Calculated properties

Tl2LiBiCl6 (space group P4/mmm) was studied in revPBE, where its m_e* equals 0.20 m0.
GaAl₂As₃ (space group I4̄m2) was studied in r²SCAN (remark: doubtful), where its m_e* equals 0.14 m0.
Within GGA-PBE, zirconium germanate (ZrGeO₄) (space group P4̄m2) (at a pressure of 3 GPa) is found to have a m_e* of 0.27 m0.
ordered Ga₀.₅Al₀.₅N (space group P3m1) (biaxial ε_∥ = +2%, (0001) plane) was studied in GGA-PBE, where its m_e* equals 0.21 m0.
BiAlO₃ (space group I4/mcm) (cell parameters taken from InAlO₃) was studied in DFT-LDA, where its m_e* equals 0.19 m0.
Within GGA-PBEsol, Ba2ScGaO4F2 (space group I4/mmm) is found to have a m_e* of 0.48 m0.
Within GGA-PBE, SnWO₅ (space group Pm) (biaxial ε_∥ = -1%, (001) plane) is found to have a m_e* of 0.52 m0.
Within GGA-PBEsol, cubic potassium hexabromostannate is found to have a m_e* of 0.28 m0.